Computed values

HISS + transition-state theory with a kT/h prefactor gives regular homopolar Si-Si bond near the SiO2/Si(001) interface (0.2 Å into the amorphous SiO2 from interface 2, total charge 0, reaction: Si-Si + H2O → Si-OH + H-Si) (remark: one path at one site in one model; the bonds that change differ from those named; an end point may not be fully relaxed; not checked against measurements) a log10 of the ZPE-corrected forward rate constant in s⁻¹ at 125 °C of -17.1, a log10 of the ZPE-corrected forward rate constant in s⁻¹ at 400 °C of -4.6, a log10 of the ZPE-corrected reverse rate constant in s⁻¹ at 125 °C of -12.7 and a log10 of the ZPE-corrected reverse rate constant in s⁻¹ at 400 °C of -2.0.